First-principles data

- rhombohedral Al3GaO6 (space group R3, no. 146), neutral v(Al) (site 3 of 3), 70-atom cell, from the pure elements: PBEsol (remark: doubtful: it includes the strain energy of another functional's geometry) formation energy 12.3 eV
- (10-10)-oriented trigonal Sn3STe2 surface (space group P-3m1, no. 164), 15.0 Å film: r²SCAN ionization energy 4.3 eV